Calculated properties

Within r²SCAN, cubic ruthenium metal (Fm3̄m) (in biaxial tension in (111), equal strains in the plane, free along its normal) (remark: run without spin, though a magnetic state lies lower at the highest stress; past the first instability in r2SCAN) is found to have an interatomic distance of the Ru-Ru neighbours stretched most by the load at 4% biaxial strain of 2.783 Å, an interatomic distance of the Ru-Ru neighbours stretched most by the load at 6% biaxial strain of 2.837 Å, an interatomic distance of the Ru-Ru neighbours stretched most by the load at 8% biaxial strain of 2.890 Å, an interatomic distance of the Ru-Ru neighbours stretched most by the load at 10% biaxial strain of 2.944 Å, an interatomic distance of the Ru-Ru neighbours stretched most by the load at 12% biaxial strain of 2.997 Å and an interatomic distance of the Ru-Ru neighbours stretched most by the load at 14% biaxial strain of 3.051 Å.